Simulation summary

Within DFT-PBEsol, Ga diffusion along the coincidence interface of Cu(111) with N-terminated TiN(111) (matched at 4:3 surface cells, rotated by 30°, TiN strained by -2.4% and -2.4%) (remark: the same calculation in r2SCAN missed its lab check; an idealized interface) is found to have a solute segregation energy from the preferred site in bulk copper (negative for binding) of 0.00 eV.

A Ga atom (bonded to 5 O; 3.40 Å from the defect) at an O vacancy (charge +2; the missing O was bonded to 2 In, 1 Ga and 1 Zn; nearest metals In at 2.3 Å, Zn at 2.3 Å, In at 2.9 Å, Ga at 2.9 Å and Ga at 3.4 Å) in a-InGaZnO (In:Ga:Zn = 2:3:1) was studied in DFT-r2SCAN (remark: such values missed their lab check; a learned potential made the glass), where its ⁷¹Ga quadrupolar coupling constant C_Q equals -12.2 MHz and its asymmetry η<sub>Q</sub> of the quadrupole coupling tensor equals 0.58.

The point defect Co<sub>Ga</sub> in monoclinic Ga<sub>2</sub>O<sub>3</sub> (Ga site surrounded by 6 O atoms averaging 2.00 Å away, m<sub>tot</sub>(q = +1) = 1 μB, m<sub>tot</sub>(q = 0) = 0 μB) was studied in DFT-r2SCAN (remark: the spin is unsure; a lower electronic state was found; the host also self-traps holes; such energies were too low in their lab check), where its E<sub>abs</sub> for hole photoemission to the valence band from q = +1 (vertical) equals 1.28 eV.

The band of the antisymmetric Ru-B stretch of B bonded to three Ru (the lower in wavenumber of 2 such; one mode per cell) at the reacting site after the step BH3 → BH2* + H* on uncovered (0001) face of ruthenium (1.0 nm² surface cell) was studied in rev-vdW-DF2 (remark: such values missed their lab check in r2SCAN+rVV10; the product may have lower forms), where its harmonic frequency equals 384 cm-1.

Fd-3m Si with [O_Si] = 1.5×10²¹ cm⁻³ (3.12% of lattice sites) (neutral dopants in a periodic supercell, undoped r2SCAN lattice parameters, C<sub>2v</sub> site symmetry, without SOC) was studied in TASK on r²SCAN geometries (remark: not checked against measurements; the host is distorted throughout the cell; other states lie between the host-like edges), where its calculated gap between occupied and unoccupied bands of the doped supercell at the sampled k-points equals 0.409 eV.

Within r²SCAN molecular dynamics, one impact of a neutral 25 eV Ne atom on bare Cu(111) (incident along the normal, on a line that passes 0.71 Å from Cu at the top and 1.90 Å from Cu at the top, slab at 0 K, depths below the host's highest atom, negative above it) (remark: the pseudopotentials make the closest collision's repulsion too low; one trajectory, not a mean) is found to have a substrate kinetic energy E<sub>k</sub> at 28.4 fs of 10.24 eV, a substrate kinetic energy E<sub>k</sub> at 36.7 fs of 10.62 eV, a substrate kinetic energy E<sub>k</sub> at 44.2 fs of 9.35 eV, a substrate kinetic energy E<sub>k</sub> at 51.3 fs of 9.04 eV, a substrate kinetic energy E<sub>k</sub> at 65 fs of 7.19 eV and a substrate kinetic energy E<sub>k</sub> at 71.9 fs of 6.49 eV.

Within DD-r²SCAN, the point defect N<sub>O</sub> in HfZrO<sub>4</sub> (space group Pc, monoclinic) (at an O site coordinated by 2 Hf and 1 Zr (mean distance 2.11 Å), magnetic moment 1 μB in charge state 0 and 0 μB in charge state -1, metastable configuration in charge state -1) (remark: one charge is never the lowest (negative U); such values missed their lab check) is found to have an emission linewidth at 0 K for electron capture by the 0 charge state of 0.54 eV.

Within ωB97M-V/C-PCM//B3LYP-D4, Zr(OH)<sub>3</sub>–OZr(OH)<sub>3</sub> + H2O (aqueous Zr–O cleavage, ZrO<sub>2</sub> cluster model) (no added explicit water, 1 mol L⁻¹ etchant, hydrolytic cleavage path) (remark: this method missed its lab check; the change with temperature is unreliable; the metal has fewer neighbors than in many solids, so may react far more easily than its film; the metal may hold too few waters; ωB97M-V's barriers on metals are below measured ones; forms with a further bridge, which can be much lower, were left out) is found to have a log10 of the reaction rate per bond in 1/s from the Eyring equation for pure water at 80 °C of 2.0 and a log10 of the reaction rate per bond in 1/s from the Eyring equation for pure water at 160 °C of 3.9.

Within r²SCAN+rVV10, the reaction Pt(MeCp)Me3 → Pt(MeCp)Me2* + Me* (dissociative adsorption) on unpassivated Co(0001) surface (0.84 nm² supercell) (remark: this method missed its lab check on barriers) is found to have a ΔE‡ (from the adsorbed state) of 0.44 eV, a transition state energy with respect to the isolated reactants of -0.49 eV, a barrier for the reverse reaction of 1.56 eV and an overall reaction barrier, maximum energy rise from any state to a subsequent state of 0.44 eV.

Within r²SCAN ΔSCF on r²SCAN+rVV10 geometries, a surface Hf atom (bonded to 4 O and 2 F, and to N of the adsorbate; 1.0 Å below the adsorbate-free surface's top heavy atom) beside intact adsorbed NH3 on fluorinated monoclinic HfO<sub>2</sub>(001) surface with 7.6 bridging F atoms per nm² (surface coverage 0.95 nm⁻²) (remark: its lab check passed, but had no case like this; one of several forms of this termination; the surface is metastable, as it has a lower form; its calibration, in a metal, may not carry over; less sure for a transition metal in a compound) is found to have a Hf 4f7/2 core ionization energy (relative to the vacuum level of the surface with no adsorbate, calibrated using one experimental peak) of 22.61 eV.

Within LAK on r²SCAN geometries, an In atom (bonded to 5 O at 2.04 to 2.26 Å) (the higher in coupling of 2 such) in In-Ga-O in the amorphous phase (In:Ga at. ratio 1:1) (defect-free, melt-quenched sample 6) (remark: such values missed their lab check, which had only other elements; a learned potential made the glass; the sign means little, as η is near 1) is found to have a ¹¹⁵In quadrupole coupling C_Q (eQV_zz/h) of 214 MHz.

Within ωB97X-D3(BJ), the activated complex in the gas-phase protolytic reaction between Co(CH<sub>2</sub>CHCH<sub>2</sub>)(CO)<sub>3</sub> and H<sub>2</sub>O<sub>2</sub> that yields Co(OOH)(CO)<sub>3</sub> and CH<sub>3</sub>CHCH<sub>2</sub> (triplet PES) is found to have an unsigned imaginary frequency ν<sub>i</sub> of 1282 cm-1, a Hirshfeld group charge Q of the atoms originating from the first reactant of 0.11 e and a net spin population (α − β) on the first reactant moiety of 1.92.

The band of the O-H stretch of hydrogen-bonded OH bonded to Ga and In (one mode per cell) at the reacting site after the step O-H* + O-AlCl2* → (O)2AlCl* + HCl (earlier: AlCl3 monomer binds at O-H and loses Cl as HCl) on amorphous InGaZnO4 with 6.9 OH per nm² (1.2 nm² cell) was studied in DFT-PBEsol (remark: not checked against measurements; one small patch, and a learned potential made the glass; other bonds also changed, which the equation doesn't show; the product may have lower forms), where its absolute IR intensity A per cell (E-field perpendicular to the surface) equals 35 km/mol.

Within ωB97M-V//ωB97X-D3(BJ), the reactant complex of the gas-phase protolysis TaBr5 + H2O2 → Ta(OOH)Br4 + HBr (singlet) (remark: not checked against measurements) is found to have a relative enthalpy at 298 K (vs. separated reactants) of -68.4 kJ mol⁻¹.

A Ga atom (with a share of the trapped electrons; neighbours O at 1.85, 1.88 and 1.98 Å; nearest metal In at 2.88 Å; 1.82 Å from the defect) at an O vacancy (charge 0; the missing O was bonded to 1 In and 2 Ga; nearest metals In at 1.7 Å, Ga at 1.8 Å, Ga at 2.6 Å, Ga at 3.1 Å and In at 3.8 Å) in a-InGaZnO (In:Ga:Zn = 3:2:1) was studied in HSE06 ΔSCF on r²SCAN geometries (remark: not checked against measurements; a learned potential made the glass), where its E<sub>B</sub>(Ga 2p) − ⟨E<sub>B</sub>(Ga 2p, defect-free film)⟩ equals -0.46 eV.

Within DFT-r2SCAN, interstitial H (charge +1) in a-InGaZnO (In:Ga:Zn = 2:1:2) (remark: not checked against measurements; a learned potential made the glass; without the cell's charged background, about 0.2 eV higher per unit of positive charge; with the core hole its sign may differ; some sites aren't minima in HSE06; some sites include a lasting rearrangement of the glass) is found to have an initial-state O 1s binding energy shift (averaged over non-hydroxyl O within 4 Å of the defect, relative to the same atoms in the defect-free structure, mean of 28 sites) of 0.08 eV, an initial-state O 1s binding energy shift (averaged over non-hydroxyl O within 4 Å of the defect, relative to the same atoms in the defect-free structure, minimum of 28 sites) of -0.14 eV and an initial-state O 1s core-level shift (CLS) in binding energy, averaged over non-OH O within a 4 Å radius of the defect versus the same atoms in the pristine host, highest among 28 defect sites of 0.22 eV.

Ge substituting for Sb at the Sb core of a 30° Shockley partial in GaSb (space group F-43m, cubic) (Burgers vector 1/6⟨112⟩, line along ⟨110⟩, glide plane (111), core structure: glide set, with its core atoms paired along the line, one defect per 17.3 Å of line) was studied in DFT-r2SCAN (remark: this method missed its lab check in Si; includes the potential of a charged line, which depends on the cell), where its E<sub>b</sub> to the dislocation (E<sub>b</sub> > 0 attractive), E<sub>F</sub> − E<sub>VBM</sub> = 0.09 eV equals 0.25 eV and its E<sub>b</sub> to the dislocation (E<sub>b</sub> > 0 attractive), E<sub>F</sub> − E<sub>VBM</sub> = 0.36 eV equals 0.25 eV.

Within PBEsol on r²SCAN geometries, the point defect Re<sub>Al</sub> in Ru<sub>2</sub>Al<sub>3</sub> (space group I4/mmm, tetragonal) (most stable of the symmetry-inequivalent sites, chemical-potential limits from the pure elements or the onset of spontaneous vacancies, other compounds neglected) (remark: not checked against measurements) is found to have a Re impurity formation energy in the Ru-rich limit, referenced to bulk Re of 0.61 eV and a Re impurity formation energy in the Al-rich limit, referenced to bulk Re of 1.73 eV.

Within DFT-HSE06, P on Si's site next to vanadium (V, which isn't a vacancy) on Si's site in 4H-SiC (space group P63mc) (4H polytype, charge +1, spin 1/2, on the quasi-cubic site of Si and the quasi-cubic site of Si, about C1 symmetry, nucleus: Si with 4 C at 1.87 to 1.89 Å, 3.1 Å from the atom with the most spin) (remark: the isotropic part lacks core polarization) is found to have an isotropic hyperfine constant a(²⁹Si) of -25.1 MHz and an axial component b of the ²⁹Si hyperfine tensor (A∥ = a + 2b) of -1.99 MHz.

Within DFT-r2SCAN, the point defect Sn<sub>P</sub> in MoP (space group P-6m2, hexagonal) (chemical-potential range limited by precipitation of the pure elements or by vacancies forming spontaneously, without other compounds as competing phases) (remark: not checked against measurements) is found to have a Sn impurity formation energy in the Mo-rich limit, referenced to bulk Sn of 1.74 eV and a Sn impurity formation energy in the P-rich limit, referenced to bulk Sn of 3.15 eV.

An O atom (neighbours Zn at 1.93 Å (which has 4 O), Zn at 2.02 Å (4 O), Zn at 2.04 Å (4 O), Ga at 2.11 Å (5 O)) in amorphous Ga-Zn oxide (Ga:Zn = 1:2) (defect-free, quenched sample 7, rearranged to a lower form, 1 eV broadening, energy scale calibrated to ZnO's measured peak) was studied in LAK with a full core hole on r²SCAN geometries (remark: not checked against measurements; a learned potential made the glass), where its absolute height of the 1st of 4 peaks in the oxygen K-edge absorption spectrum equals 0.80 Mb, its cross section at the 2nd of 4 maxima in the O K-edge NEXAFS equals 0.77 Mb, its O K-edge XANES peak cross-section (peak 3 of 4) equals 0.72 Mb and its absolute height of the 4th of 4 oxygen K-edge XAS peaks equals 0.57 Mb.

Within DFT-HSE06, O on Te's site beside O on Te's site in the same plane in free-standing monolayer 2H-MoTe2 (remark: not checked against measurements) is found to have a defect formation energy in the neutral charge state, with chemical potentials set by O<sub>2</sub> gas and solid Te of -2.65 eV.

Within RPBE-D3(0) on r²SCAN+rVV10 geometries, one N atom on free-standing monolayer H-phase MoS<sub>2</sub> with a single S → O substitution in the upper S layer (at the saddle point for passage through the sheet) is found to have a total spin moment M<sub>s</sub> of 1 μB.

Within DFT-HSE06, the point defect Hg<sub>Si</sub> in beta-Si<sub>3</sub>N<sub>4</sub> (charge -3, spin 1/2, about Cs symmetry, nucleus: N with 2 Si at 1.65 Å and 1 Hg at 2.21 Å, 2.21 Å from the atom with the most spin) (remark: this charge is never the stable one) is found to have a smallest-magnitude principal value of the ¹⁴N hyperfine tensor of 12.3 MHz, a ¹⁴N principal hyperfine coupling constant (middle by magnitude) of 12.5 MHz, a ¹⁴N HFC tensor principal value of greatest magnitude of 35.7 MHz and a part of the ¹⁴N hyperfine constant a<sub>iso</sub> due to core-electron spin polarization of -7.70 MHz.

Within DFT-r2SCAN, the point defect Tc<sub>Si</sub> in alpha-quartz SiO<sub>2</sub> (total magnetic moment 4 μB for q = -1 and 3 μB for q = -2) (remark: such values missed their lab check) is found to have a photoluminescence linewidth at 0 K for recombination of a valence-band hole with the defect in charge state -2 of 0.56 eV.

An O atom (bonded to 2 In, 1 Ga and 1 Zn; 3.46 Å from the defect) at an O vacancy holding one H (charge +1; as H on metal; the missing O was bonded to 2 In and 1 Ga; nearest metals In at 1.9 Å, In at 2.1 Å, Ga at 2.8 Å, Zn at 3.3 Å and Ga at 3.4 Å) in a-InGaZnO (In:Ga:Zn = 1:3:2) was studied in LAK on r²SCAN geometries (remark: such values missed their lab check; a learned potential made the glass), where its C_Q(¹⁷O) equals -2.65 MHz.

Within r²SCAN+rVV10//rev-vdW-DF2, CH<sub>3</sub>CH<sub>2</sub>I(ads) → CH<sub>2</sub>CH<sub>2</sub>I(ads) + H(ads) on Ir(111) with 1.9 nm⁻² of preadsorbed hexafluoroacetylacetonate (1.61 nm² cell, hfac: hexafluoroacetylacetonate) (remark: the same calculation in rev-vdW-DF2 missed its lab check on clean surfaces' barriers; the clean surface's cell may differ in width) is found to have a transition-state energy relative to that on the clean surface, both referenced to the gas phase of 0.42 eV.

An In atom (bonded to 5 O; 2.90 Å from the defect) at interstitial H (charge -1; as a hydroxyl; nearest metals Zn at 2.5 Å, In at 2.6 Å, In at 2.9 Å, In at 2.9 Å and In at 3.0 Å) in In-Zn-O in the amorphous phase (In:Zn at. ratio 5:1) was studied in DFT-r2SCAN (remark: such values missed their lab check, which had only other elements; a learned potential made the glass; it may ionize in a larger cell; metals trap two of the electrons, and in HSE06 such forms are almost never as stable as charge +1), where its ¹¹⁵In quadrupole coupling C_Q (eQV_zz/h) equals 126 MHz and its asymmetry η<sub>Q</sub> of the quadrupole coupling tensor equals 0.80.

Within r²SCAN+rVV10, an As atom (bonded to 3 H, and to Zr of the surface) of intact adsorbed AsH3 on bare m-ZrO<sub>2</sub>(-111) surface (surface coverage 0.75 nm⁻²) is found to have a shortest As–H bond length of 1.50 Å, a longest As–H bond length of 1.51 Å, a length of the As-Zr bond to the substrate of 3.02 Å and a height h above the top non-H atom of the adsorbate-free slab of 1.8 Å.

thermal (non-plasma) ABC-type ALD of Pt onto Pt(111) with sequential Pt(CH<sub>3</sub>)<sub>2</sub>(cod), O<sub>3</sub> and H<sub>2</sub> exposures in that order (doses: 10 Pa for 2 s then 100 Pa for 10 s then 100 Pa for 10 s, with 5 s purges, cod: 1,5-cyclooctadiene) was studied in a mean-field microkinetic model on r²SCAN+rVV10//rev-vdW-DF2 (worse than guessing on published processes) (remark: this model missed its lab check; the precursor already loosens a ligand as it lands; the model has no sink for the precursor's carbon, so any that stays limits growth; no sign that the precursor is stable), where its ALD window upper limit (scan range 50–400 °C) equals 400 °C.

solid Pt(C9H5F5NO)2 (C9H5F5NO has SMILES [O-]C(=Cc1ccccn1)C(F)(F)C(F)(F)F) (hypothetical P21/c molecular crystal with 2 formula units in the primitive cell, packing taken from the Pd analog) was studied in r²SCAN-D4//rev-vdW-DF2 (remark: the same calculation in rev-vdW-DF2 missed its lab check on differences between like compounds; melting and decomposition are ignored; this method overstates metal-organics' vapor pressures, on average over tenfold), where its log10 vapour pressure (Pa) at 25 °C equals -6.8, its log10 vapour pressure (Pa) at 150 °C equals 0.9, its log10 vapour pressure (Pa) at 200 °C equals 2.8, its log10 vapour pressure (Pa) at 250 °C equals 4.3 and its T<sub>sub</sub> at a vapor pressure of 1 Torr equals 455 K.

A Ga atom (with a share of the trapped electrons; neighbours O at 1.93, 1.94 and 2.00 Å; nearest metal Ga at 2.41 Å; 2.58 Å from the defect) at interstitial H (charge -1; as a hydroxyl; nearest metals Ga at 2.3 Å, Ga at 2.5 Å, Ga at 2.6 Å, Ga at 2.7 Å and Ga at 2.9 Å) in amorphous In-Ga oxide (In:Ga = 1:5) was studied in HSE06 on r²SCAN geometries (remark: such values missed their lab check; a learned potential made the glass; metals trap two of the electrons, and in HSE06 such forms are almost never as stable as charge +1; includes a lasting rearrangement of the glass), where its ⁷¹Ga quadrupolar coupling constant C_Q equals -28.8 MHz and its asymmetry η<sub>Q</sub> of the quadrupole coupling tensor equals 0.28.